Computed values

AlGa2Ta (I-4m2, no. 119), (100) surface, 5.7 Å film by GGA-PBEsol -> surface energy 1.97 J m-2
Mo3Nb2 (I4/mmm, no. 139), (110) surface, 4.5 Å film by rev-vdW-DF2 (remark: doubtful: it includes the strain energy of another functional's geometry) -> surface energy 2.87 J m-2
VNbO5 (Cm, no. 8), (010) surface, 7.4 Å film by GGA-PBE (remark: doubtful: it includes the strain energy of another functional's geometry) -> surface energy 0.40 J m-2
Al2NiCo (Pmma, no. 51), (100) surface, 4.0 Å film by PET-OMat-S (machine-learned potential) -> surface energy 1.80 J m-2
AuZr2 (I4/mmm, no. 139), (101) surface, 6.3 Å film by GGA-PBEsol -> surface energy 1.95 J m-2
VGaGe2 (P3m1, no. 156), (11-20) surface, 6.2 Å film by GGA-PBEsol (remark: doubtful: the cell's symmetry or starting geometry may have kept it from a lower structure) -> surface energy 0.80 J m-2
ordered Mg0.5Zn0.5O (P4/mmm, no. 123), (110) surface, 8.5 Å film by PBE+D4 (remark: doubtful: it includes the strain energy of another functional's geometry) -> surface energy 0.97 J m-2
NiPtSi2 (P4mm, no. 99), (110) surface, 9.2 Å film by PET-OMat-S (machine-learned potential) -> surface energy 0.70 J m-2
MnFe2 (I4/mmm, no. 139), (001) surface, 5.3 Å film by r²SCAN (remark: doubtful: it includes the strain energy of another functional's geometry) -> surface energy 1.97 J m-2
CdO (Fm-3m), (001) surface, 16.7 Å film by GGA-PBEsol (remark: doubtful: it includes the strain energy of another functional's geometry) -> surface energy 0.76 J m-2 [experiment: CdO (Fm-3m): mean surface energy = 0.5 J/m² (rough surface enthalpy from heat of dissolution of powder, heat of solution calorimetry)]
B1 niobium monocarbide, (001) surface, 8.9 Å film by optB88-vdW (remark: doubtful: it includes the strain energy of another functional's geometry) -> surface energy 1.71 J m-2 [experiment: NbC (Fm-3m): mean surface energy = 2.35 J/m²]
Al6CuPt2 (I4/mmm, no. 139), (100) surface, 6.2 Å film by SevenNet-0 (machine-learned potential) -> surface energy 1.10 J m-2
W3Nb (Cmmm, no. 65), (010) surface, 6.8 Å film by r²SCAN -> surface energy 3.34 J m-2
titania-II, (001) surface, 4.9 Å film by rigid-ion Morse (force field) -> surface energy 1.55 J m-2 [experiment: TiO2 (rutile, P42/mnm): mean surface energy = 2.2 J/m² (anhydrous surface)]
PbBe2LiGe (P4/nmm, no. 129), (100) surface, 3.9 Å film by GGA-PBEsol (remark: doubtful: it includes the strain energy of another functional's geometry) -> surface energy 0.59 J m-2
cubic scandium mononitride, (001) surface, 6.8 Å film by GGA-PBEsol (remark: doubtful: it includes the strain energy of another functional's geometry) -> surface energy 1.39 J m-2
CdHgZnTe3 (Imm2), (010) surface, 9.2 Å film by LDA (remark: doubtful: it includes the strain energy of another functional's geometry) -> surface energy 0.32 J m-2
Ag2ScLi2 (C2/m, no. 12), (110) surface, 3.5 Å film by PET-OMAD-S (machine-learned potential) -> surface energy 1.06 J m-2
ordered Hf0.5Zr0.5O2 (Cmmm, no. 65), (010) surface, 6.9 Å film by WC (remark: doubtful: it includes the strain energy of another functional's geometry) -> surface energy 0.91 J m-2
NbLaBa2O6 (C2/m, no. 12), (010) surface, 6.1 Å film by GGA-PBE -> surface energy 0.84 J m-2
Mn (Fm-3m), (110) surface, 5.0 Å film by PET-OMat-S (machine-learned potential) -> surface energy 2.75 J m-2
SrMg2N2 (P-3m1), (11-20) surface, 3.6 Å film by PET-OMAD-S (machine-learned potential) -> surface energy 1.27 J m-2
Al5PAs4 (Imm2), (100) surface, 6.0 Å film by LDA (remark: doubtful: it includes the strain energy of another functional's geometry) -> surface energy 0.99 J m-2
titanium (Ti) (P6/mmm, no. 191), (10-10) surface, 18.5 Å film by GGA-PBE -> surface energy 2.40 J m-2 [experiment: Ti (phase not stated): mean surface energy = 1.69 J/m² (at the melting point)]
VTaO5 (P21/m, no. 11), (010) surface, 3.7 Å film by CHGNet 0.3.0 (machine-learned potential) -> surface energy 0.36 J m-2
CeFeSi (P4/nmm), (100) surface, 6.0 Å film by GGA-PBEsol -> surface energy 1.61 J m-2
tungsten semicarbide (W2C) (Pbcn, no. 60), (010) surface, 12.1 Å film by RPBE (remark: doubtful: it includes the strain energy of another functional's geometry) -> surface energy 3.10 J m-2
monoclinic zinc tungstate, (001) surface, 4.9 Å film by LDA (remark: doubtful: it includes the strain energy of another functional's geometry) -> surface energy 1.13 J m-2
Al3As2Sb (Imm2, no. 44), (010) surface, 18.8 Å film by GGA-PBE -> surface energy 0.70 J m-2
FeB-type titanium monosilicide (Pnma, no. 62), (010) surface, 5.4 Å film by GGA-PBE (remark: doubtful: it includes the strain energy of another functional's geometry) -> surface energy 1.92 J m-2
delafossite copper indium oxide, (11-20) surface, 10.1 Å film by PW91 (remark: doubtful: it includes the strain energy of another functional's geometry) -> surface energy 0.83 J m-2
NiTiS2 (Imm2, no. 44), (010) surface, 11.2 Å film by r²SCAN (remark: doubtful: it includes the strain energy of another functional's geometry) -> surface energy 0.86 J m-2